Calculated properties

Compound, Symmetry, System, Functional, net magnetic moment μ [μB per atom]
orthorhombic CoFe₇, Pmmm, -, LDA, 2.24
monoclinic Hf₂S₂Se₄V, Cm, "+2% biaxial strain parallel to (001), zero out-of-plane strain", vdW-DF2, 0.12